Computed values

[hybrid DFT (HSE06)] Ru4Ge3Si (R3) (remark: doubtful: the step to a band edge, which was taken from another method's bands, may not hold here): calculated E_g = 0.6 eV
[BLYP] Pb2ScNbO6 (P4/mmm) (remark: doubtful: it includes the strain energy of another functional's geometry): enthalpy of formation = -2.3 eV per atom
[PET-OMat-S (machine-learned potential)] Pt2Cu3Al5 (P4/mmm), +1.5% biaxial strain in the (001) plane: average volume per atom = 14 Å³ per atom
[DFT-PBEsol] Pd2CdAl3 (Fmm2), on the lattice of Pd2InAl3: calculated E_g = 0.0 eV